Relaxed structures from a DFT study of the Ga vacancy at the Ga core of the 30° Shockley partial in GaP (F-43m)

They can include metastable forms and reference structures, such as a clean host or a free molecule. Learned potentials proposed many of the starting structures, and made any amorphous part.

The defect in the dipole's cell (Ga287P288, net moment 1 μB), relaxed in r2SCAN:
575
Lattice="20.6184 -18.908 0.9328 19.5518 18.908 -0.8187 0 0 15.4207" pbc="T T T"
P 12.017 9.043 -0.338
Ga 27.628 9.823 -0.276
P 16.539 5.897 -0.167
Ga 25.448 6.674 -0.18
P 18.742 9.035 -0.157
P 25.415 9.031 -0.193
Ga 14.258 9.835 -0.231
P 14.276 12.205 -0.225
Ga 16.607 3.54 -0.097
Ga 23.296 3.527 -0.063
P 23.231 5.887 -0.127
Ga 18.771 6.676 -0.133
Ga 20.97 9.815 -0.148
P 20.969 12.176 -0.126
Ga 16.519 12.982 -0.147
Ga 23.191 12.958 -0.149
P 16.576 15.346 -0.085
P 23.211 15.318 -0.084
P 21.079 2.742 -0.043
Ga 18.819 16.139 -0.045
P 12.479 -0.441 0.145
P 18.983 -0.398 0.08
P 25.656 -0.402 0.105
Ga 14.636 0.397 0.063
Ga 21.202 0.384 0.071
Ga 19.111 -2.755 0.184
Ga 12.498 -2.808 0.279
Ga 25.829 -2.755 0.254
P 28.167 -6.679 0.402
Ga 10.319 -6.059 0.448
P 30.411 -3.459 0.406
Ga 30.404 -5.839 0.494
P 10.35 -3.743 0.454
P 8.074 -6.742 0.568
Ga 5.864 -2.792 0.681
Ga 32.674 -2.72 0.776
P 5.905 -0.414 0.815
Ga 3.755 0.422 0.912
P 39.589 -0.398 1.015
Ga 37.364 0.402 1.028
P 32.876 -0.355 1.094
P 4.059 2.77 1.144
Ga 6.33 3.54 1.215
P 6.386 5.901 1.319
Ga 33.178 3.61 1.389
P 33.201 5.959 1.457
Ga 8.641 6.658 1.505
P 9.216 -0.602 1.614
P 10.991 2.696 1.629
P 30.952 2.919 1.606
Ga 28.762 6.731 1.615
P 28.747 9.078 1.638
Ga 10.896 9.853 1.566
Ga 13.22 3.529 1.741
P 13.166 5.891 1.666
P 26.563 5.904 1.745
Ga 15.405 6.68 1.743
P 15.386 9.044 1.711
Ga 24.305 9.811 1.742
Ga 26.621 3.541 1.788
P 19.892 5.889 1.805
Ga 22.117 6.67 1.798
P 22.084 9.029 1.778
Ga 17.623 9.825 1.765
P 17.633 12.188 1.783
P 24.296 12.169 1.763
Ga 19.865 12.972 1.808
P 17.734 2.748 1.857
P 24.412 2.747 1.874
Ga 19.959 3.53 1.872
P 19.913 15.335 1.875
Ga 22.141 16.131 1.868
P 15.664 -0.398 2.044
P 22.324 -0.405 2.016
P 28.897 -0.403 2.007
Ga 11.309 0.373 1.998
Ga 17.878 0.393 2.01
Ga 24.53 0.389 1.998
Ga 30.949 0.635 1.962
P 17.998 -16.142 2.081
Ga 20.224 -15.347 2.064
P 20.239 -3.544 2.122
Ga 15.786 -2.757 2.14
Ga 22.463 -2.763 2.132
P 20.294 -12.985 2.152
Ga 15.865 -12.179 2.203
Ga 22.526 -12.199 2.169
P 15.87 -9.823 2.238
P 22.551 -9.837 2.203
Ga 18.09 -9.042 2.199
P 18.07 -6.684 2.189
P 24.781 -6.692 2.232
Ga 20.294 -5.902 2.179
P 13.579 -3.558 2.224
P 26.982 -3.539 2.226
Ga 24.787 -9.055 2.251
Ga 13.617 -5.918 2.262
Ga 27.018 -5.903 2.303
Ga 9.192 -2.89 2.305
Ga 29.224 -2.737 2.28
P 29.281 -9.871 2.4
Ga 11.421 -9.07 2.367
P 11.408 -6.72 2.397
P 31.532 -6.676 2.452
Ga 6.96 -5.964 2.509
Ga 33.782 -5.914 2.632
P 6.976 -3.611 2.557
Ga 7.211 0.389 2.625
P 33.832 -3.548 2.691
Ga 36.095 -2.777 2.789
P 2.716 -0.407 2.838
Ga 0.512 0.404 2.872
P 36.312 -0.413 2.97
Ga 34.133 0.404 2.996
P 7.501 2.707 3.131
P 34.254 2.773 3.284
Ga 32.103 6.725 3.408
Ga 9.782 3.442 3.481
Ga 29.869 3.694 3.547
P 9.777 5.831 3.464
P 29.865 6.016 3.546
P 12.017 9.038 3.519
Ga 12.016 6.659 3.569
Ga 14.26 9.824 3.628
Ga 27.636 9.834 3.583
P 14.28 12.192 3.639
P 14.358 2.742 3.713
P 27.72 2.768 3.735
P 16.533 5.891 3.689
P 23.236 5.891 3.73
Ga 18.767 6.674 3.723
Ga 25.453 6.681 3.676
P 18.742 9.036 3.697
P 25.421 9.04 3.663
Ga 20.972 9.819 3.707
P 20.978 12.183 3.727
Ga 16.521 12.97 3.715
Ga 23.204 12.97 3.705
P 21.087 2.745 3.814
Ga 16.597 3.53 3.762
Ga 23.302 3.532 3.794
P 16.575 15.333 3.785
P 23.254 15.335 3.768
Ga 18.814 16.129 3.817
P 19.017 -0.4 3.937
Ga 14.485 0.392 3.941
Ga 21.225 0.388 3.935
Ga 27.807 0.401 3.922
P 21.328 -16.139 3.985
Ga 16.915 -15.34 4.03
Ga 23.569 -15.343 4.008
Ga 19.123 -2.758 4.042
P 12.239 -0.417 4.043
P 25.624 -0.408 3.962
P 16.964 -12.977 4.116
P 23.64 -12.983 4.1
Ga 19.187 -12.192 4.088
P 19.202 -9.83 4.124
Ga 21.43 -9.048 4.127
P 21.416 -6.687 4.116
Ga 16.958 -5.904 4.119
Ga 23.648 -5.909 4.145
P 16.909 -3.546 4.065
P 23.597 -3.549 4.082
Ga 12.445 -2.77 4.139
Ga 25.829 -2.763 4.121
Ga 25.883 -12.204 4.169
P 25.916 -9.837 4.192
Ga 14.763 -9.049 4.178
P 14.742 -6.694 4.174
P 12.549 -9.841 4.261
Ga 28.161 -9.055 4.301
P 28.171 -6.677 4.257
Ga 10.263 -5.9 4.313
P 10.225 -3.508 4.325
P 30.437 -3.47 4.272
P 8.064 -6.719 4.427
Ga 30.414 -5.86 4.35
Ga 5.934 -2.792 4.53
Ga 32.721 -2.762 4.621
P 6.179 -0.424 4.625
Ga 3.929 0.396 4.733
P 33.029 -0.407 4.929
P 39.578 -0.408 4.895
Ga 37.385 0.406 4.934
Ga 30.97 0.634 4.914
P 4.087 2.758 4.989
Ga 6.346 3.528 5.055
Ga 33.207 3.624 5.242
P 6.395 5.895 5.163
P 33.212 5.966 5.318
P 30.995 2.896 5.433
Ga 8.645 6.657 5.353
Ga 10.897 9.851 5.423
P 10.948 2.672 5.509
P 13.154 5.874 5.527
Ga 28.764 6.73 5.502
P 28.749 9.075 5.5
Ga 13.199 3.506 5.607
P 26.564 5.906 5.605
Ga 15.397 6.668 5.6
P 15.384 9.033 5.569
P 22.081 9.029 5.633
Ga 17.622 9.817 5.621
Ga 24.302 9.807 5.599
P 17.637 12.18 5.642
P 24.29 12.164 5.624
P 17.738 2.749 5.709
P 24.414 2.745 5.736
Ga 19.962 3.531 5.727
Ga 26.616 3.548 5.661
P 19.892 5.89 5.66
Ga 22.116 6.67 5.654
Ga 19.869 12.969 5.662
P 19.92 15.332 5.727
Ga 22.148 16.135 5.712
P 15.682 -0.403 5.844
P 29.052 -0.359 5.838
Ga 17.889 0.393 5.837
P 18.003 -16.137 5.945
Ga 20.229 -15.339 5.925
P 22.336 -0.403 5.888
Ga 24.546 0.388 5.887
P 20.294 -12.979 6.009
Ga 22.525 -12.19 6.026
Ga 20.297 -5.901 6.039
P 13.581 -3.565 6.046
P 20.243 -3.541 5.984
Ga 15.787 -2.761 5.98
Ga 22.469 -2.761 5.995
Ga 11.181 0.364 6.047
Ga 15.878 -12.174 6.062
P 15.873 -9.819 6.098
P 22.553 -9.828 6.059
Ga 18.095 -9.04 6.058
Ga 24.791 -9.048 6.109
P 18.072 -6.681 6.05
P 24.789 -6.683 6.088
Ga 13.621 -5.923 6.102
P 27.001 -3.527 6.081
Ga 29.243 -2.715 6.133
Ga 11.424 -9.078 6.191
P 11.411 -6.729 6.188
Ga 27.029 -5.896 6.161
P 29.282 -9.871 6.253
P 31.533 -6.677 6.313
Ga 6.953 -5.973 6.379
Ga 9.159 -2.887 6.374
Ga 33.785 -5.921 6.495
P 6.951 -3.625 6.452
P 33.834 -3.553 6.563
P 2.758 -0.401 6.635
Ga 36.094 -2.773 6.656
Ga 0.554 0.405 6.697
Ga 7.08 0.407 6.678
P 36.279 -0.404 6.85
Ga 34.093 0.446 6.905
P 7.462 2.736 7.008
P 9.157 -0.595 7.059
P 34.251 2.795 7.153
Ga 9.758 3.462 7.35
P 9.768 5.844 7.323
Ga 32.105 6.732 7.275
Ga 29.9 3.601 7.422
P 29.89 5.953 7.403
Ga 12.012 6.664 7.425
P 12.016 9.042 7.377
Ga 27.628 9.821 7.443
P 16.538 5.898 7.545
Ga 25.448 6.672 7.54
P 25.415 9.029 7.519
Ga 14.261 9.825 7.484
P 14.282 12.191 7.5
P 14.38 2.742 7.566
P 27.728 2.775 7.601
Ga 16.606 3.541 7.614
P 23.231 5.886 7.586
Ga 18.77 6.677 7.579
P 18.741 9.036 7.555
Ga 20.969 9.816 7.564
P 20.968 12.177 7.586
Ga 16.524 12.972 7.57
Ga 23.189 12.959 7.563
P 16.585 15.335 7.641
P 23.209 15.319 7.628
P 21.084 2.742 7.67
Ga 23.301 3.527 7.658
Ga 18.827 16.134 7.672
P 21.339 -16.138 7.837
P 18.99 -0.396 7.797
P 25.719 -0.397 7.816
Ga 14.633 0.397 7.775
Ga 21.212 0.385 7.799
Ga 27.927 0.433 7.78
Ga 16.922 -15.337 7.897
Ga 23.579 -15.344 7.854
P 23.645 -12.983 7.947
Ga 19.191 -12.19 7.948
P 16.894 -3.539 7.921
P 23.614 -3.539 7.938
Ga 19.114 -2.754 7.898
P 12.476 -0.442 7.856
P 16.968 -12.975 7.976
Ga 25.89 -12.211 8.019
P 19.208 -9.828 7.98
P 25.918 -9.842 8.046
Ga 14.754 -9.044 8.036
Ga 21.435 -9.044 7.985
P 14.729 -6.686 8.032
P 21.424 -6.683 7.971
Ga 16.949 -5.899 7.976
Ga 23.657 -5.901 8.002
Ga 12.497 -2.808 7.99
Ga 25.852 -2.757 7.985
P 12.533 -9.82 8.119
P 28.17 -6.677 8.115
P 30.426 -3.465 8.133
Ga 28.161 -9.056 8.157
Ga 10.318 -6.058 8.159
Ga 30.411 -5.855 8.21
P 10.348 -3.743 8.165
P 8.073 -6.743 8.281
Ga 5.862 -2.791 8.393
Ga 32.706 -2.763 8.492
P 5.904 -0.413 8.527
Ga 3.753 0.423 8.626
P 39.628 -0.404 8.737
P 32.992 -0.408 8.804
Ga 37.423 0.406 8.787
P 4.058 2.771 8.855
Ga 6.329 3.54 8.926
P 6.385 5.902 9.03
Ga 33.222 3.613 9.142
P 33.214 5.961 9.18
Ga 8.64 6.658 9.216
P 9.214 -0.601 9.324
P 10.989 2.696 9.339
P 28.752 9.063 9.35
Ga 10.893 9.858 9.28
P 31 2.912 9.373
P 13.165 5.891 9.377
Ga 28.774 6.711 9.355
P 15.385 9.043 9.428
Ga 31.051 0.618 9.467
Ga 13.219 3.53 9.452
P 19.891 5.89 9.516
P 26.57 5.899 9.46
Ga 15.404 6.68 9.456
Ga 22.115 6.671 9.512
P 22.082 9.03 9.488
Ga 17.622 9.824 9.479
Ga 24.304 9.811 9.454
P 17.633 12.186 9.502
P 24.296 12.169 9.473
Ga 19.864 12.971 9.523
P 17.734 2.748 9.566
P 24.426 2.742 9.589
Ga 19.959 3.531 9.583
Ga 26.632 3.539 9.552
P 19.912 15.333 9.594
Ga 22.14 16.13 9.583
P 22.37 -0.399 9.73
Ga 11.307 0.373 9.708
Ga 17.876 0.393 9.72
Ga 24.598 0.386 9.743
P 18.008 -16.136 9.808
Ga 20.233 -15.342 9.781
P 20.248 -3.538 9.832
Ga 15.785 -2.757 9.85
Ga 22.475 -2.757 9.847
P 15.662 -0.398 9.754
P 29.013 -0.377 9.79
P 20.299 -12.981 9.865
Ga 15.876 -12.174 9.923
Ga 22.53 -12.195 9.881
P 15.874 -9.819 9.95
P 22.555 -9.832 9.914
Ga 18.095 -9.038 9.911
P 18.075 -6.68 9.9
P 24.789 -6.684 9.944
Ga 20.299 -5.897 9.89
P 13.578 -3.559 9.934
P 27.003 -3.526 9.947
Ga 24.791 -9.049 9.963
Ga 13.617 -5.919 9.973
Ga 27.027 -5.893 10.021
Ga 9.191 -2.89 10.016
Ga 29.257 -2.739 10.032
P 29.28 -9.87 10.112
Ga 11.422 -9.072 10.079
P 11.408 -6.723 10.106
P 31.527 -6.67 10.174
Ga 6.959 -5.963 10.22
P 6.975 -3.61 10.268
Ga 7.211 0.39 10.336
Ga 33.779 -5.908 10.351
P 33.823 -3.55 10.426
Ga 36.084 -2.773 10.504
P 2.721 -0.407 10.557
Ga 0.519 0.403 10.603
P 36.312 -0.412 10.681
Ga 34.12 0.384 10.842
P 7.5 2.708 10.842
P 34.254 2.776 11.042
Ga 32.099 6.724 11.136
Ga 9.782 3.443 11.191
P 9.776 5.832 11.175
P 12.015 9.041 11.231
P 29.883 5.966 11.262
Ga 12.015 6.663 11.28
Ga 14.256 9.833 11.343
Ga 27.639 9.83 11.292
P 14.357 2.742 11.422
Ga 29.927 3.622 11.417
P 16.532 5.891 11.4
P 23.238 5.89 11.438
Ga 18.766 6.674 11.434
Ga 25.455 6.68 11.392
P 18.742 9.035 11.41
P 25.422 9.039 11.371
Ga 20.972 9.819 11.418
P 14.272 12.2 11.358
P 20.979 12.182 11.44
Ga 16.514 12.979 11.429
Ga 23.204 12.969 11.416
P 21.088 2.744 11.52
P 27.743 2.759 11.469
Ga 16.596 3.531 11.472
Ga 23.305 3.529 11.507
P 16.562 15.34 11.503
P 23.254 15.335 11.48
Ga 18.802 16.131 11.531
P 19.022 -0.399 11.64
Ga 21.233 0.387 11.635
P 21.329 -16.139 11.703
Ga 23.568 -15.343 11.722
Ga 19.125 -2.757 11.75
P 25.738 -0.387 11.69
Ga 14.483 0.392 11.651
Ga 16.901 -15.337 11.759
P 16.969 -12.974 11.834
P 23.64 -12.982 11.812
Ga 19.188 -12.189 11.802
P 19.205 -9.826 11.835
Ga 21.433 -9.043 11.838
P 21.421 -6.682 11.826
Ga 16.959 -5.903 11.829
P 16.91 -3.545 11.773
P 23.61 -3.539 11.792
Ga 12.445 -2.771 11.849
Ga 25.845 -2.745 11.848
P 12.237 -0.417 11.752
Ga 27.985 0.407 11.813
Ga 25.883 -12.203 11.88
P 25.915 -9.837 11.904
Ga 14.762 -9.049 11.891
P 14.743 -6.693 11.884
Ga 23.654 -5.9 11.857
P 12.549 -9.841 11.97
Ga 28.158 -9.05 12.013
P 28.169 -6.676 11.972
Ga 10.264 -5.9 12.022
P 10.225 -3.509 12.034
P 30.433 -3.452 12.014
P 8.065 -6.722 12.134
Ga 30.402 -5.826 12.068
Ga 5.935 -2.792 12.242
Ga 32.711 -2.605 12.319
P 6.181 -0.423 12.338
Ga 3.932 0.395 12.449
P 32.663 -0.264 12.505
P 39.557 -0.407 12.615
Ga 37.35 0.396 12.664
P 4.088 2.758 12.701
Ga 6.347 3.529 12.766
P 6.395 5.896 12.874
Ga 33.069 3.618 12.977
P 33.208 5.968 13.034
Ga 8.645 6.66 13.064
Ga 10.895 9.862 13.132
P 30.997 2.628 13.176
P 10.949 2.672 13.219
P 13.154 5.875 13.236
Ga 28.774 6.722 13.206
P 28.75 9.071 13.204
Ga 13.2 3.506 13.317
P 26.567 5.906 13.312
Ga 15.397 6.671 13.311
P 15.383 9.036 13.279
P 22.082 9.028 13.342
Ga 17.621 9.82 13.332
Ga 24.303 9.807 13.308
P 24.291 12.164 13.333
P 17.738 2.748 13.417
P 24.413 2.742 13.442
Ga 19.962 3.53 13.433
Ga 26.621 3.543 13.381
P 19.892 5.889 13.368
Ga 22.117 6.669 13.362
P 17.635 12.183 13.351
Ga 19.867 12.97 13.373
P 19.918 15.333 13.437
Ga 22.146 16.135 13.422
Ga 17.889 0.392 13.54
Ga 20.219 -15.343 13.64
P 15.682 -0.403 13.55
P 22.336 -0.404 13.583
Ga 24.553 0.381 13.572
P 17.996 -16.143 13.664
P 20.291 -12.982 13.721
Ga 22.521 -12.192 13.738
Ga 20.296 -5.9 13.748
P 20.242 -3.541 13.691
Ga 15.787 -2.761 13.689
Ga 22.467 -2.761 13.7
P 29.278 -0.264 13.671
Ga 15.864 -12.174 13.775
P 15.874 -9.817 13.81
P 22.55 -9.832 13.769
Ga 24.786 -9.05 13.819
Ga 18.093 -9.038 13.768
P 18.072 -6.68 13.76
P 24.784 -6.689 13.799
Ga 13.621 -5.923 13.812
P 13.581 -3.564 13.755
P 27 -3.53 13.795
Ga 29.207 -2.59 13.843
Ga 11.182 0.364 13.758
Ga 11.423 -9.076 13.899
P 11.411 -6.727 13.897
Ga 27.021 -5.888 13.871
P 29.282 -9.868 13.963
P 31.526 -6.668 14.021
Ga 6.954 -5.974 14.087
Ga 9.161 -2.887 14.084
Ga 33.765 -5.876 14.199
P 6.952 -3.626 14.161
P 33.8 -3.506 14.257
P 2.751 -0.401 14.347
Ga 36.056 -2.743 14.361
Ga 0.543 0.402 14.407
Ga 7.084 0.407 14.39
P 36.141 -0.374 14.54
Ga 33.866 0.439 14.462
P 7.464 2.736 14.718
P 9.159 -0.595 14.771
P 34.211 2.784 14.844
Ga 29.923 3.584 15
P 9.769 5.845 15.032
Ga 32.085 6.737 14.972
Ga 9.76 3.463 15.06
P 29.877 5.949 15.114
Ga 12.013 6.666 15.134
P 14.381 2.742 15.276
P 27.732 2.758 15.299
Ga 27.869 0.379 15.37
P 21.338 -16.141 15.547
Ga 16.877 -15.349 15.6
Ga 23.577 -15.345 15.565
P 16.893 -3.54 15.631
P 23.599 -3.549 15.648
P 16.958 -12.983 15.684
P 23.644 -12.985 15.658
Ga 19.179 -12.196 15.657
Ga 25.888 -12.212 15.729
P 19.202 -9.833 15.69
Ga 14.751 -9.043 15.744
Ga 21.429 -9.049 15.694
P 14.728 -6.685 15.742
P 21.417 -6.689 15.681
Ga 16.948 -5.899 15.685
Ga 23.648 -5.908 15.709
P 12.529 -9.815 15.83
P 25.917 -9.844 15.756
Ga 28.159 -9.055 15.866
